Task: estimate the DD-PBE0 on HSE06 geometries result for the O-N pair (O_i–N_Si) in diamond cubic Si [Fd-3m] (charge 0, spin 1/2, about C1 symmetry, nucleus: Si with 4 Si at 2.35 to 2.36 Å, 5.84 Å from the atom with the most spin).
Answer: Voronoi spin population of the atom 0.019 electrons